Calculated properties

At the HSE06 level, an iron atom occupying a zirconium lattice site in monoclinic O₂Zr (P2₁/c, monoclinic) (charge -2, spin 2, about C1 symmetry, nucleus: Zr with 7 O at 1.96 to 2.34 Å, 3.87 Å from the atom with the most spin) (remark: not checked against measurements) shows a ⁹¹Zr quadrupole coupling constant C_Q of -21.7 MHz and an asymmetry parameter of the electric-field-gradient (EFG) tensor of 0.68.

According to r²SCAN on HSE06 geometries, an aluminum atom occupying a zirconium lattice site paired with a tungsten atom occupying a hafnium lattice site in ordered Hf₀.₅Zr₀.₅O₂ (Pc, monoclinic) (polar orthorhombic phase, Hf and Zr in alternate (001) planes, charge +2, spin 1/2, about C1 symmetry, nucleus: Zr with 7 O at 2.05 to 2.53 Å, 2.53 Å from the atom with the most spin) has a ⁹¹Zr quadrupole coupling constant C_Q of -37.5 MHz and a local spin population from Voronoi analysis of -0.004 electrons.